First-principles data

clean Ru(0001), reaction Hf(MeCp)2Me(OMe) → C14H19HfO* + H* (by C-H scission; Hf(MeCp)2Me(OMe) = methoxo(methyl)bis(methylcyclopentadienyl)hafnium) at a full inhibitor layer of acetic acid (bound by AcOH → C2H3O2* + ½ H2; 7.6 per nm²), less one molecule per cell,, 1.57 nm² cell by r²SCAN+rVV10 => reacting C-H distance at the transition state 1.90 Å, reacting H-Ru distance at the transition state 1.86 Å, reacting C-Ru distance at the transition state 3.38 Å